Crystal, Case, Method, Remark, Solute-to-nearest-Ru distance for the Cl solute [Å], Solute-to-nearest-Si distance for the Cl solute [Å], net Bader charge of the Cl solute [e], Site volume of the Cl solute from Voronoi tessellation [Å³]
Cl substituting for Mo at the coincidence interface of tetragonal MoSi2(110) with Ru(0001), "most stable site, one solute atom per 1.24 nm², matched at 7:19 surface cells, rotated by 4.2°, Ru strained by 1.6% and 1.3%", DFT (r2SCAN), "an idealized interface, with no sites tried inside the Ru", 2.29, 2.30, -0.78, 15.8